Computed values

CdAg4Sr (Cmmm), (1 3 1) surface plane by r2SCAN => work function 3.55 eV
Co2Sr2Ge2N (C2/m) by r²SCAN+DMFT at 600 K with no U on the anions and a fixed double counting => daylight transmittance of a metal's 10 nm film by DMFT 39 %, paramagnet's gap in DMFT's optics 0.0 eV, weight of the conductivity under 0.5 eV by DMFT, as a share of the bands' 95 %, absorption coefficient at 5000 nm by DMFT 26.9 per μm, reflectance at 5000 nm by DMFT 86 %, solar absorptance of a flat surface by DMFT 48.1 %
MgCu2GeTe4 (I-42m) by HSE06 => calculated least direct gap 0.95 eV, calculated band gap with spin-orbit coupling 0.67 eV
LiCd7 (Fm-3m) by r2SCAN => formation energy -0.06 eV/atom